First-principles data

## orthorhombic WIr3 (100) (Pmmn), 8.7 Å thick layer
r2SCAN results
work function: 5.35 eV